According to r²SCAN+rVV10 with HSE06 band edges, a rubidium-on-terbium antisite in monoclinic rubidium terbium scandium telluride Rb₂TbScTe₄ (P2/m) (in the growth that favours it most) (remark: further charges may be stable) has a formation energy at the VBM for charge state -1 of 2.59 eV and a formation energy at the VBM for charge state -2 of 2.90 eV.
According to r²SCAN with HSE06 band edges, N on Zn's site in Mg2ZnN2 (I4/mmm) (in equilibrium with the phases into which the crystal would decompose) (remark: further charges may be stable) has a formation energy at the VBM for charge state +3 of 0.26 eV, a formation energy at the VBM for charge state +2 of 0.73 eV and a formation energy at the VBM for charge state +1 of 1.05 eV.
According to r²SCAN with HSE06 band edges, substitutional samarium on the aluminum site in krieselite (Al₂GeO₄F₂) (in the growth that favours it most) has a midgap formation energy of 3.26 eV.
According to r2SCAN meta-GGA, a cubic intermetallic Li₂AgSn(111) slab (F4̄3m) (top layer half a plane of Li, then Li and Sn) has a WF of 2.92 eV.